r²SCAN predicts that byströmite (MgSb2O6) has a magnetic moment of 0.00 μB per atom.
PBEsol gives Na3SrNiGe (P4/nmm) a magnetic moment of 0.00 μB per atom.